[r2SCAN meta-GGA] tetragonal La3Sn4Bi (space group I4/mcm): K_0 = 55 GPa
[r2SCAN+rVV10] monoclinic C2H8AsNO3 (space group P21): closest H–O contact distance = 0.98 Å, closest H–N contact distance = 1.03 Å, closest C–H contact distance = 1.09 Å, closest As–O contact distance = 1.71 Å